Computed values

| Crystal | Case | Theory | Remark | Magnitude of the change on doping in the vacuum-level step [eV] |
|---|---|---|---|---|
| a free-standing (101) film of 6 cation layers cut from tetragonal (P42/nmc) ZrO2 | indexed on a 3.6 × 3.6 × 5.2 Å cell, with 2 H2O taken up on each face, doped with 1 La for Zr and 1 interstitial H per 45 Å² cell, dopants in the middle layers | r2SCAN on r2SCAN+rVV10 geometries | not checked against measurements; sensitive to the arrangement of H | 0.60 |
| freestanding ZrO2 membrane with (-111) faces and 6 cation layers, derived from the monoclinic P21/c polymorph | 2 H2O adsorbed per face, 2 Y for Zr and 1 O vacancy per 44 Å² cell, dopants in the middle layers | LDA on r2SCAN+rVV10 geometries | not checked against measurements; sensitive to the arrangement of H | 0.39 |